Calculated properties

## hexagonal lanthanum sesquioxide (space group P-3m1), (Ge_{La}–Ge_{La}) defect complex, q = -2, 4-fold coordinated O site, host O–La bond lengths 2.37–2.45 Å
r²SCAN results
Bader effective charge of an individual La atom at a distance of 3.3 Å from the defect center: 2.10 e
Bader effective charge of an individual O atom at a distance of 3.3 Å from the defect center: -1.37 e
Bader effective charge of an individual O atom at a distance of 3.5 Å from the defect center: -1.41 e
mean QTAIM charge q(La) of 2 atoms 3.6 Å from the centre of the defect: 2.07 e
mean QTAIM charge q(O) of 2 atoms 3.9 Å from the centre of the defect: -1.38 e
Bader effective charge of an individual O atom at a distance of 4.4 Å from the defect center: -1.41 e

## additional lanthanum atom in the amorphous Ti47N33O20 matrix, inserted into the largest voids, then relaxed, average over sites
r²SCAN results
remark: a learned potential made the glass
net Bader charge on La in the relaxed resting position: 1.90 e
Bader volume of La at its equilibrium site: 18.2 Å3
magnetic moment of La at its equilibrium site: 0 Bohr magnetons
minimum interatomic distance to La at its resting site: 2.38 Å

## additional lanthanum atom in the amorphous Ru37Ta37N26 matrix, inserted into the largest voids, then relaxed, average over sites
r²SCAN results
remark: a learned potential made the glass
net Bader charge on La in the relaxed resting position: 1.48 e
Bader volume of La at its equilibrium site: 18.4 Å3
magnetic moment of La at its equilibrium site: 0 Bohr magnetons
minimum interatomic distance to La at its resting site: 2.39 Å

## rhombohedral lanthanum aluminium oxide, (H_{i}–Mg_{Al}) defect complex, q = 0
r²SCAN results
Bader effective charge of an individual La atom at a distance of 2.8 Å from the defect center: 2.13 e
Bader effective charge of an individual La atom at a distance of 2.9 Å from the defect center: 2.13 e
Bader effective charge of an individual Al atom at a distance of 3.2 Å from the defect center: 2.52 e
Bader effective charge of an individual La atom at a distance of 3.2 Å from the defect center: 2.16 e
Bader effective charge of an individual O atom at a distance of 3.3 Å from the defect center: -1.56 e
Bader effective charge of an individual O atom at a distance of 3.6 Å from the defect center: -1.56 e

## trimolybdenum silicide (Mo3Si) (space group Pm-3n), point defect La_{Mo}
r²SCAN results
La Bader charge: 0.64 e
magnetic moment on the La atom: 0 Bohr magnetons
relaxation volume: 13.3 Å3
closest La-Mo contact: 2.49 Å
closest La-Si contact: 2.86 Å